crystal; symmetry; case; functional; remark; result
CaYPd4Al2; P-6m2; (11-20) surface, 6.5 Å film; HSE06; -; calculated bandgap energy 0.00 eV
rhombohedral Ga4CuNi2Y; R-3m, rhombohedral; (10-10) slab, 4.7 Å thick film; r²SCAN; -; "nearest-neighbor distance averaged over all atoms 2.462 Å; geometric slab thickness excluding atomic radii 4.151 Å; minimum nearest-neighbour distance 2.338 Å"
Mg6SSe5; C2/m; -; N12; -; "modulus of rigidity (Hill average) 46.31 GPa; Young's modulus (Voigt–Reuss–Hill average) 112.8 GPa; Poisson's ratio νH in the Hill approximation 0.217; longitudinal sound speed in the polycrystalline material 5.598 km/s; polycrystalline shear wave velocity 3.365 km/s; elastic-constant Debye temperature TD 412.5 K"
Al7PSb6; I-4m2; -; PBEsol; -; "a-axis lattice constant 4.295 Å; unit cell dimension c 42.14 Å"
tetragonal FeSrB; P4/nmm, tetragonal; (100) slab, 9.2 Å thick film; optB88-vdW; -; magnetic moment 0.18 μB/atom
In3Se2S; P3m1; As substituting for Se (site 1 of 4), 1 in 12; r²SCAN+D4; doubtful; "total spin moment per cell 0.333 Bohr magnetons; maximum site-projected spin moment 0.081 Bohr magnetons"
tetragonal SnZn2Pd4Ge; P4/mmm, tetragonal; Cd at the Zn position (Cd_Zn) (8-fold site), 1 of 8 replaced; SOGGA; doubtful: it includes the strain energy of another functional's geometry; energy of substitution 0.58 eV
rhombohedral Al5Ga3P4As4; R3m, rhombohedral; neutral As vacancy defect (Vac_As) (next to 1 Al and 3 Ga), supercell of 48 atoms; r²SCAN; -; "average nearest-neighbor outward relaxation at the defect site -0.278 Å; maximum atomic displacement in the host lattice 0.666 Å"
orthorhombic BiSrAs; Cmcm, orthorhombic; (001) slab, 8.7 Å thick film; HSE12; doubtful: the cells may differ in a second way, such as a distortion that only some of them made, so their differences needn't come from the stated change; work function 3.69 eV
monoclinic CuTl2AsO4; P21, monoclinic; neutral Tl vacancy defect (Vac_Tl) (3-fold site), supercell of 32 atoms; r²SCAN; -; "total spin moment per cell 1 Bohr magnetons; maximum site-projected spin moment 0.256 Bohr magnetons"
monoclinic ordered Zr0.5Ti0.5S2; P2/m, monoclinic; 2D sheet, layer count 2; r²SCAN+D3(BJ); -; cleaving energy 0.39 J/m2
tetragonal TiCrCN; P4mm, tetragonal; -; SevenNet-l3i5 (machine-learned potential); -; K0 211 GPa
monoclinic K2S2O5; P21/m, monoclinic; N at the O position (N_O) (site 1 of 3), 1 of 20 replaced; PBEsol; -; "total spin moment per cell 1 Bohr magnetons; maximum site-projected spin moment 0.121 Bohr magnetons"
L21 AlCo2Ti; -; Ta at the Co position (Ta_Co), 12.5% Ta doping; r²SCAN; -; "electronic density of states near the Fermi level (within about 0.4 eV) 0.442 states/eV per atom; spin polarisation of the electronic states near the Fermi level 31.83 %; maximum site-projected spin moment 1.132 Bohr magnetons"
tetragonal Au2PtY; I-4m2, tetragonal; neutral native Pt interstitial (Pt_i), 36-atom cell, chemical potentials of the pure elements; LDA; doubtful: it includes the strain energy of another functional's geometry; energy of formation 1.08 eV
orthorhombic NiYbC2; Amm2, orthorhombic; -; PBEsol; doubtful; minimum nearest-neighbour distance 1.356 Å
monoclinic OsClBr3; Cc, monoclinic; Nb at the Os position (Nb_Os), 1 of 6 replaced; r²SCAN+rVV10; -; "total spin moment per cell 9 Bohr magnetons; maximum site-projected spin moment 1.212 Bohr magnetons"
HfPdZn2; F-43m; neutral Zn vacancy (next to 4 Hf and 4 Zn), 32-atom cell; AM05; -; electronic density of states near the Fermi level (within about 0.4 eV) 0.472 states/eV per atom
cubic IrCa4; Pm-3m, cubic; neutral Ca vacancy defect (Vac_Ca) (2-fold site), supercell of 40 atoms; r²SCAN; -; electronic density of states near the Fermi level (within about 0.4 eV) 0.599 states/eV per atom
monoclinic Ni3PdZr3As4; Pm, monoclinic; neutral Pd-on-Ni antisite (Pd_Ni) (11-fold site), 33-atom cell, chemical potentials of the pure elements; PBEsol; -; energy of formation -0.08 eV
cubic RuMn4W; F-43m, cubic; Hf at the W position (Hf_W), 1 of 4 replaced; LDA; doubtful: it includes the strain energy of another functional's geometry; energy of substitution -0.29 eV
cubic AgSrBaSb; F-43m, cubic; -; r²SCAN; -; median photon energy hν for optical transitions 0.939 eV
tetragonal Al3Mo5; I4/mcm, tetragonal; (001) slab, 8.8 Å thick film; r²SCAN; -; work function 4.37 eV
tetragonal Ti2ZrHfN4; P4mm, tetragonal; (110) slab, 4.4 Å thick film; r²SCAN+rVV10; -; γ_surf 1.77 J/m2
tetragonal Rh12Pt2Co; I4/m, tetragonal; -; PBEsol; -; E_f 0.00 eV/atom
Au3InSb2; I4/mmm; (110) surface, 5.6 Å film; vdW-DF; -; work function 4.45 eV
tetragonal sodium zinc arsenate (NaZnAsO4); I-4, tetragonal; (100) slab, 7.7 Å thick film; r²SCAN; -; γ_surf 0.70 J/m2
rhombohedral ordered Mg0.25Zn0.75Rh; R-3m, rhombohedral; -; PET-MAD-S 1.6 (machine-learned potential); -; "modulus of rigidity (Hill average) 73.60 GPa; Young's modulus (Voigt–Reuss–Hill average) 191.4 GPa; C11 273.2 GPa; C12 111.7 GPa; C13 93.55 GPa; C33 291.7 GPa"
BeCu; Pm-3m; Fe substituting for Be, 1 in 16; HSE06; -; "electronic density of states near the Fermi level (within about 0.4 eV) 0.242 states/eV per atom; spin polarisation of the electronic states near the Fermi level -9.90 %; total spin moment per cell 2.74 Bohr magnetons; maximum site-projected spin moment 3.190 Bohr magnetons"
Zr4ZnC2Bi; P-6m2; -; PBEsol; -; electronic density of states near the Fermi level (within about 0.4 eV) 0.576 states/eV per atom
trigonal dimagnesium germanide (Mg2Ge); P31m, trigonal; neutral H at an interstitial site (H_i), in the germanium-rich limit, using a cell of 27 atoms; rev-vdW-DF2; doubtful: it includes the strain energy of another functional's geometry; energy of formation 0.35 eV
tetragonal CuRh3; I4/mmm, tetragonal; (100) slab, 9.3 Å thick film; PBEsol; -; γ_surf 2.55 J/m2